Calculated properties

When neutral H in an interstitial position in TiSi3O8 (C2/m) (36 atoms per supercell, pure elements as reference) is calculated with SevenNet-0 (machine-learned potential), the E_form is 0.3 eV.
When a neutral vacant Si site (site 5 of 5) in ordered Si2.5Ge0.5N4 (Pm) (28 atoms per supercell, pure elements as reference) is calculated with PET-OMat-S (machine-learned potential), the E_form is 11.1 eV.
We ran r²SCAN on a neutral Li vacancy (next to 4 Ag and 4 Li) in Li2AgAl (F-43m) (32-atom cell, from the pure elements) (remark: doubtful) and found that its E_form is 1.3 eV.
When a neutral Zn self-interstitial in Be3ZnO3Se (Pm) (32 atoms per supercell, pure elements as reference) is calculated with PET-MAD-S 1.6 (machine-learned potential), the E_form is 2.0 eV.